R-3m NaTmS2(0001) on Fm-3m CaS(100), fit 2 was studied in r2SCAN+rVV10 with HSE06 band edges (remark: 4f levels left out), where its hole barrier from NaTmS2 into CaS equals 0.897 eV and its electron barrier from CaS into NaTmS2 equals 0.669 eV.

Within r2SCAN+rVV10 with HSE06 band edges, Si3N4(10-10) [P31c] grown on Rb2S(110) [Fm-3m] is found to have a hole barrier from Si3N4 into Rb2S of 0.610 eV and an electron barrier from Rb2S into Si3N4 of 3.79 eV.

Within r2SCAN+rVV10 with HSE06 band edges, I-42d CuGaSe2(110) on F-43m GaAs(110) is found to have a hole barrier from CuGaSe2 into GaAs of -0.309 eV and an electron barrier from GaAs into CuGaSe2 of -0.251 eV.

AlGaAs2(112) [P-4m2] [zincblende (110)] grown on MoS2(0001) [P63/mmc] was studied in r2SCAN+rVV10 with HSE06 band edges, where its hole barrier from AlGaAs2 into MoS2 equals 0.218 eV and its electron barrier from MoS2 into AlGaAs2 equals 0.522 eV.

Mg3P2(100) [Ia-3] grown on BiCuS2(001) [Pnma] was studied in r2SCAN+rVV10 with HSE06 band edges, where its hole barrier from Mg3P2 into BiCuS2 equals -0.102 eV and its electron barrier from BiCuS2 into Mg3P2 equals 0.928 eV.

Cu2SiSe3(010) [Cc] grown on AlP(110) [F-43m] was studied in r2SCAN+rVV10 with HSE06 band edges, where its hole barrier from Cu2SiSe3 into AlP equals 1.09 eV and its electron barrier from AlP into Cu2SiSe3 equals 0.236 eV.

Within r2SCAN+rVV10 with HSE06 band edges, R-3m BaTiF6(11-20) on P-3m1 HfS2(0001) is found to have a hole barrier from BaTiF6 into HfS2 of -3.76 eV and an electron barrier from HfS2 into BaTiF6 of 1.03 eV.

Within r2SCAN+rVV10 with HSE06 band edges, KMgH3(110) [Pm-3m] grown on Ga2O3(100) [C2/m] is found to have a hole barrier from KMgH3 into Ga2O3 of 1.39 eV and an electron barrier from Ga2O3 into KMgH3 of 0.843 eV.

CsO(011) [Immm] grown on Al2O3(01-12) [R-3c], fit 3 was studied in r2SCAN+rVV10 with HSE06 band edges, where its hole barrier from CsO into Al2O3 equals 5.68 eV and its electron barrier from Al2O3 into CsO equals 0.715 eV.

Within r2SCAN+rVV10 with HSE06 band edges, Sr3P4(110) [Fdd2] grown on CsPbBr3(010) [Pnma] is found to have a hole barrier from Sr3P4 into CsPbBr3 of 0.443 eV and an electron barrier from CsPbBr3 into Sr3P4 of 0.276 eV.

Within r2SCAN+rVV10 with HSE06 band edges, CdSnAs2(110) [I-42d] grown on InP(110) [F-43m] is found to have a hole barrier from CdSnAs2 into InP of 0.522 eV and an electron barrier from InP into CdSnAs2 of -0.668 eV.

Within r2SCAN+rVV10 with HSE06 band edges, R-3 ZnSnF6(01-12) on R-3m Ba3As2O8(0001) is found to have a hole barrier from ZnSnF6 into Ba3As2O8 of -5.28 eV and an electron barrier from Ba3As2O8 into ZnSnF6 of -5.22 eV.

CdSe(10-10) [P63mc] grown on BaTe(100) [Fm-3m] was studied in r2SCAN+rVV10 with HSE06 band edges, where its hole barrier from CdSe into BaTe equals -0.516 eV and its electron barrier from BaTe into CdSe equals -1.10 eV.

Within r2SCAN+rVV10 with HSE06 band edges, CsPbCl3(100) [Pm-3m] grown on SrTiN2(001) [P4/nmm] is found to have a hole barrier from CsPbCl3 into SrTiN2 of 0.336 eV and an electron barrier from SrTiN2 into CsPbCl3 of -0.0286 eV.

Li2S(111) [Fm-3m] grown on ZrSiO4(100) [I41/amd] was studied in r2SCAN+rVV10 with HSE06 band edges, where its hole barrier from Li2S into ZrSiO4 equals 2.60 eV and its electron barrier from ZrSiO4 into Li2S equals 0.434 eV.

Within r2SCAN+rVV10 with HSE06 band edges, P-3m1 ThCu2P2(0001) on F-43m GaAs(111)B is found to have a hole barrier from ThCu2P2 into GaAs of -0.0513 eV and an electron barrier from GaAs into ThCu2P2 of -1.01 eV.

Within r2SCAN+rVV10 with HSE06 band edges, SrMoO4(001) [I41/a] grown on LiCoO2(10-14) [R-3m] is found to have a hole barrier from SrMoO4 into LiCoO2 of -1.98 eV and an electron barrier from LiCoO2 into SrMoO4 of -1.06 eV.

Pnma Sr3GeO(010) on P3221 SiO2(01-11), fit 2 was studied in r2SCAN+rVV10 with HSE06 band edges, where its hole barrier from Sr3GeO into SiO2 equals 6.62 eV and its electron barrier from SiO2 into Sr3GeO equals -0.586 eV.

CoF2(110) [P42/mnm] grown on SrZnO2(101) [Pnma] was studied in r2SCAN+rVV10 with HSE06 band edges, where its hole barrier from CoF2 into SrZnO2 equals -0.946 eV and its electron barrier from SrZnO2 into CoF2 equals 0.166 eV.

DyCl3(001) [Cmcm] grown on Ba3Nb2O8(01-15) [R-3m] was studied in r2SCAN+rVV10 with HSE06 band edges (remark: 4f levels left out), where its hole barrier from DyCl3 into Ba3Nb2O8 equals 0.340 eV and its electron barrier from Ba3Nb2O8 into DyCl3 equals -1.06 eV.

Within r2SCAN+rVV10 with HSE06 band edges, AgAlTe2(101) [I-42d] grown on Bi2Te3(0001) [R-3m] is found to have a hole barrier from AgAlTe2 into Bi2Te3 of 0.105 eV and an electron barrier from Bi2Te3 into AgAlTe2 of 1.81 eV.

CdTe(110) [F-43m] grown on GaN(110) [F-43m] was studied in r2SCAN+rVV10 with HSE06 band edges, where its hole barrier from CdTe into GaN equals 1.03 eV and its electron barrier from GaN into CdTe equals -0.682 eV.

I41/amd ThCl4(001) on I4/mmm Sr3Ti2O7(001) was studied in r2SCAN+rVV10 with HSE06 band edges, where its hole barrier from ThCl4 into Sr3Ti2O7 equals -1.08 eV and its electron barrier from Sr3Ti2O7 into ThCl4 equals 0.545 eV.

KF(100) [Fm-3m] grown on Si3N4(10-10) [P63/m] was studied in r2SCAN+rVV10 with HSE06 band edges, where its hole barrier from KF into Si3N4 equals -3.81 eV and its electron barrier from Si3N4 into KF equals -1.20 eV.

P4/nmm LaSF(001) on I-42d MgGeAs2(110), fit 3 was studied in r2SCAN+rVV10 with HSE06 band edges, where its hole barrier from LaSF into MgGeAs2 equals -2.08 eV and its electron barrier from MgGeAs2 into LaSF equals -1.24 eV.

BP(111)B [F-43m] grown on Ca2SnO4(010) [Pbam] was studied in r2SCAN+rVV10 with HSE06 band edges, where its hole barrier from BP into Ca2SnO4 equals 3.24 eV and its electron barrier from Ca2SnO4 into BP equals 0.718 eV.

Within r2SCAN+rVV10 with HSE06 band edges, HfS3(001) [P21/m] grown on Cu2O(110) [Pn-3m] is found to have a hole barrier from HfS3 into Cu2O of -0.0932 eV and an electron barrier from Cu2O into HfS3 of -0.107 eV.

Within r2SCAN+rVV10 with HSE06 band edges, ZnO(11-20) [P63mc] grown on CaPtF6(01-12) [R-3] is found to have a hole barrier from ZnO into CaPtF6 of 1.71 eV and an electron barrier from CaPtF6 into ZnO of -0.413 eV.

Within r2SCAN+rVV10 with HSE06 band edges, SrAgP(0001) [P63/mmc] grown on InGaZnO4(11-20) [R3m] is found to have a hole barrier from SrAgP into InGaZnO4 of 2.81 eV and an electron barrier from InGaZnO4 into SrAgP of 0.763 eV.

Within r2SCAN+rVV10 with HSE06 band edges, MoO3(100) [Pnma] grown on Ba2ZrO4(001) [I4/mmm] is found to have a hole barrier from MoO3 into Ba2ZrO4 of -1.67 eV and an electron barrier from Ba2ZrO4 into MoO3 of -3.08 eV.

Pnnm CaBr2(110) on Fd-3m Si(110), fit 2 was studied in r2SCAN+rVV10 with HSE06 band edges, where its hole barrier from CaBr2 into Si equals -2.35 eV and its electron barrier from Si into CaBr2 equals 2.42 eV.

Fm-3m GeTe(110) on F-43m TiPtSn(110) was studied in r2SCAN+rVV10 with HSE06 band edges, where its hole barrier from GeTe into TiPtSn equals 0.406 eV and its electron barrier from TiPtSn into GeTe equals -0.518 eV.